## Ca$_{2}$Pt$_{3}$Zn (R-3m, No. 166)
r2SCAN results
bulk modulus K: 124 GPa